Computed values

According to harmonic transition-state theory on rev-vdW-DF2, cleavage of AlI3* into AlI2* + I* on an Al3Ta(110) slab terminated by Al and pre-covered by 3.6 N(CH3)2 per nm² (1.4 nm² surface supercell) (remark: this method missed its lab check on clean surfaces' barriers; the layer rearranges into a higher form than its reference, and a lower one may exist; no saddle, and the path may rise further; may be too fast, as any rise to the separated fragments isn't counted) has a log10(s_r) at 300 °C, with s_r the reactive sticking coefficient without blocking by the layer of -0.7.
At the PBEsol level, an isolated 1.13 nm thick (111) slab of Pt (Fm-3m) (5-atomic-layer slab, ordered F adsorption on the top side at 7.5 × 10¹⁴ atoms/cm², conduction along [10-1] at 300 K, site-projected within atomic spheres) shows a fraction of the ballistic conductance carried by the adsorbed F atoms of 1.1 %, a relative contribution of atomic layer 1 from the top to the ballistic conductance of 16.6 %, a relative contribution of atomic layer 2 from the top to the ballistic conductance of 21.0 %, a relative contribution of atomic layer 3 from the top to the ballistic conductance of 21.0 %, a relative contribution of atomic layer 4 from the top to the ballistic conductance of 22.0 % and a relative contribution of atomic layer 5 from the top to the ballistic conductance of 18.2 %.
According to HSE06, selenium on a lattice site neighboring antimony on a lattice site in Si (0 charge state, S = 1/2, near-C3v symmetry) (remark: probably depends on the cell's size) has a N↑ − N↓ summed over all Sb atoms of 0.01 electrons, a N↑ − N↓ summed over all Se atoms of 0.03 electrons and a N↑ − N↓ summed over all Si atoms of 0.97 electrons.
At the r²SCAN ΔSCF on r²SCAN+rVV10 geometries level, a C atom (in C9H24N3Zr; bonded to 3 H and N; one of 3 alike) of the adsorbed product of the step N-H* + Zr(NEtMe)4 → N-Zr(NEtMe)3* + HNEtMe on β-Si3N4(0001) with 6.0 NH2 and 6.0 NH per nm² (coverage 0.67 per nm²) (remark: its lab check passed, but had no case like this; the product may have lower forms) shows an E_B(C 1s) (adsorbate-free surface E_vac = 0, calibrated to one experimental line) of 289.18 eV.
At the r²SCAN+rVV10 + harmonic transition-state theory on rescaled rev-vdW-DF2 geometries and vibrations level, migration of the N atom from a deeper site toward the Al-terminated (110) surface of Al3Ti (nitrogen overlayer of 5.7 atoms/nm² (4 per cell), most loosely bound atom migrating from its most stable interstitial site in the top 2.15 Å to its most stable adsorption site, others left adsorbed) (remark: not checked against measurements) shows a common logarithm of the first-order rate constant (s⁻¹) at 200 °C of 9.1, a common logarithm of the first-order rate constant (s⁻¹) at 300 °C of 9.8 and a common logarithm of the first-order rate constant (s⁻¹) at 400 °C of 10.3.
At the ωB97M-V/C-PCM//B3LYP-D4 level, the HF2⁻/NH4⁺ etching of the Ge-H bond of the GeH2(GeH3)-H cluster (model for Ge) in water (3 additional explicit water molecules, 1 M preassociated etchant, direct pathway without adduct formation) (remark: this method missed its lab check) shows a G_rel of the reactant complex (RC) at 25 °C, with the infinitely separated reactants set to zero of 37.1 kJ mol⁻¹, a ΔG_TS relative to the free reactants at 25 °C (Ge–F formed, Ge–H broken, H transferred) of 135.2 kJ mol⁻¹ and a Gibbs energy ΔG of the post-reactive complex relative to the reactants at infinite separation (25 °C) of 25.9 kJ mol⁻¹.
At the BEEF-vdW on rescaled rev-vdW-DF2 geometries level, Si out-diffusion at the Cu(100) surface (Si coverage 1.7 nm⁻², outward, lowest-energy site at 2.15–4.3 Å depth → lowest-energy surface site) (remark: not checked against measurements; metastable, as a structure with a displaced host atom lies over 1 eV lower; a whole plane shifted sideways, so it may depend on the slab's size; the saddle leads to a state with a displaced host atom; not the effective barrier, as the route passes a lower minimum that would trap the atom) shows an energy of the saddle point relative to the starting site, without zero-point energy of 0.05 eV.
At the r²SCAN+rVV10 level, the reaction Zn(C2H5)2(g) → ZnC2H5* + C2H5* (dissociative adsorption; ZnC2H5 goes to the P atom and C2H5 to the In atom) at two top atoms that face each other across a trough (bare In and bare P) on clean (110)-oriented InP surface (1.47 nm² surface cell) shows a d(Zn–P) of the new bond in the product of 2.27 Å and a d(C–In) of the new bond in the product of 2.22 Å.
At the optB86b-vdW level, In2SeTe (GaSe structure) bilayer, AbbA BccB, layers ordered Te-In-In-Se then Se-In-In-Te going up (site order: bottom to top, uppercase = anion) (remark: not checked against measurements) shows a theoretical bandgap energy of 0.82 eV.
At the r²SCAN ΔSCF level, an O atom (neighbours In at 2.09 Å (which has 5 O), In at 2.10 Å (5 O), In at 2.13 Å (5 O), In at 2.26 Å (5 O); 2.72 Å from the defect) at an O vacancy (charge 0; the missing O was bonded to 3 In and 2 Zn; nearest metals In at 1.5 Å, In at 2.3 Å, In at 2.4 Å, Zn at 2.4 Å and Zn at 2.5 Å) in amorphous oxide with a metal composition of In:Ga:Zn = 4:1:1 (remark: not checked against measurements; a learned potential made the glass) shows an O 1s core-level shift (CLS) from the mean O binding energy in the pristine film of 0.55 eV.
According to r²SCAN+rVV10, SiHMe3 adsorbed on α-cristobalite SiO2(101) with 4.9 F per nm² (coverage 0.61 per nm², intact) has a shortest adsorbate-surface H(ads)···Si(surf) contact (non-bonded) of 3.12 Å.
At the harmonic transition-state theory on optB88-vdW//rev-vdW-DF2 level, the reaction Al(CH3CH(CH2)CH3)3* → Al(CH3CH(CH2)CH3)2* + CH3CH(CH2)CH3* on Al-terminated RuAl(100) precovered with 1.9 (EtCp) per nm² (1.61 nm² surface supercell) (remark: the same calculation in rev-vdW-DF2 missed its lab check on clean surfaces' barriers; the layer rearranges into a lower form than its reference; counts from the reactant's rearranged layer; the top may be too high, as its layer is in a higher form than the reactant's; the search may have missed a lower arrangement of the layer; may be too fast, as any rise to the separated fragments isn't counted) shows a log₁₀ of the forward rate constant k_f (s⁻¹) at 200 °C of 4.3, a log₁₀ of the forward rate constant k_f (s⁻¹) at 300 °C of 5.6 and a log₁₀ of the forward rate constant k_f (s⁻¹) at 400 °C of 6.4.